Meep, on r2SCAN+rVV10 run on Er7Au2Te2 (C2/m) finished: wire-grid polarisation extinction ratio for 248 nm light = 31.9 dB, WGP transmission T (λ = 248 nm) = 44 %
Meep, on r2SCAN run on CaHf3N4 (C2/m) finished: wire-grid polarisation extinction ratio for 248 nm light = 20.4 dB, WGP transmission T (λ = 248 nm) = 53 %
Meep, on r2SCAN run on In5Bi2Te (Cm) finished: wire-grid polarisation extinction ratio for 248 nm light = 17.1 dB, WGP transmission T (λ = 248 nm) = 48 %
Meep, on r2SCAN run on CaFe2O4-type NaTi₂O₄ finished: wire-grid polarisation extinction ratio for 248 nm light = 31.7 dB, WGP transmission T (λ = 248 nm) = 45 %
Meep, on r2SCAN run on tetragonal LiHfGe₂ (P4/nmm) finished: wire-grid polarisation extinction ratio for 248 nm light = 30.2 dB, WGP transmission T (λ = 248 nm) = 48 %
Meep, on r2SCAN run on monoclinic Pd₄AuBi (C2/m) finished: wire-grid polarisation extinction ratio for 248 nm light = 22.8 dB, WGP transmission T (λ = 248 nm) = 44 %
Meep, on r2SCAN run on cubic Gd₄Si₃ (I4̄3d) finished: wire-grid polarisation extinction ratio for 248 nm light = 27.0 dB, WGP transmission T (λ = 248 nm) = 44 %
Meep, on r2SCAN+U with the gap of HSE06 run on orthorhombic TiVO₄ (Cmmm), gap: HSE06, wavelength: 248, period: 100, width: 30, height: 225 finished: wire-grid polarisation extinction ratio for 248 nm light = 62.9 dB, WGP transmission T (λ = 248 nm) = 25 %